r²SCAN run on YPdGa [#62], neutral Y vacancy finished: change of the net moment by a vacancy = 0.00 μB
r2SCAN+rVV10 run on K3SbTe3 [#198], neutral Sb vacancy finished: change of the net moment by a vacancy = 1 μB
r2SCAN+rVV10 run on Mg2HgTe3 [#156], neutral Hg vacancy finished: change of the net moment by a vacancy = 0.00 μB
r²SCAN run on β-tantalum oxynitride [#14], neutral O vacancy finished: change of the net moment by a vacancy = 0.00 μB
r2SCAN+rVV10 run on Tl2PbHfSe4 [#15], neutral Se vacancy finished: change of the net moment by a vacancy = 0.00 μB
r2SCAN+rVV10 run on Mg4CdSe5 [#82], neutral Se vacancy finished: change of the net moment by a vacancy = 0.00 μB
r²SCAN run on Cu3AsTe4 [#121], neutral As vacancy finished: change of the net moment by a vacancy = 0.00 μB
r²SCAN run on Ti2WO6 [#162], neutral O vacancy finished: change of the net moment by a vacancy = 2.02 μB
r²SCAN run on UHf3N4 [#166], neutral N vacancy finished: change of the net moment by a vacancy = -0.19 μB
r2SCAN+rVV10 run on TbFeSi [P4/nmm], neutral Fe vacancy (remark: 4f moments left out) finished: change of the net moment by a vacancy = 2.5 μB
r2SCAN+rVV10 run on Ag3SnTe4 [#121], neutral Ag vacancy finished: change of the net moment by a vacancy = 0.00 μB
r²SCAN run on Hf5N4 [R-3m], neutral N vacancy finished: change of the net moment by a vacancy = 0.00 μB
r²SCAN run on spinel magnesium thiochromite, neutral Cr vacancy finished: change of the net moment by a vacancy = -6 μB
r²SCAN run on BaPtGa [#198], neutral Ba vacancy finished: change of the net moment by a vacancy = 0.00 μB
r2SCAN+rVV10 run on UPt8 [#139], neutral Pt vacancy finished: change of the net moment by a vacancy = 0.00 μB
r2SCAN+rVV10 run on AgSbSe [#62], neutral Ag vacancy finished: change of the net moment by a vacancy = 0.00 μB